Calculated properties

Task: estimate the DFT-r2SCAN result for LiInGe2O6 in C2/c.
Answer: ΔEf -1.9 eV per atom

Task: estimate the r2SCAN+rVV10 result for orthorhombic NiSr4 in Cmcm, No. 63 (no spin).
Answer: ΔEf 0.0 eV per atom

Task: estimate the r2SCAN+rVV10 result for orthorhombic Sn3SbTe2 in Pnma, No. 62.
Answer: ΔEf -0.2 eV per atom

Task: estimate the HSEsol result for CaFe2O4-type strontium yttrium oxide.
Answer: ΔEf -3.5 eV per atom

Task: estimate the r2SCAN+rVV10 result for orthorhombic In2Te3 (indium(III) telluride) in Imm2, No. 44.
Answer: ΔEf -0.4 eV per atom
In the lab, In2Te3 (F-43m) shows a formation enthalpy of -47 kcal/mol (298 K).

Task: estimate the DFT-r2SCAN result for tetragonal LiFeAs (lithium iron arsenide) in P4/nmm, No. 129.
Answer: ΔEf -0.5 eV per atom

Task: estimate the DFT-HSE06 result for AuIn3O6 in C2/m.
Answer: ΔEf -0.9 eV per atom

Task: estimate the DFT-r2SCAN result for triclinic Sn16Zn15TcAs24N8 in P1, No. 1.
Answer: ΔEf -0.1 eV per atom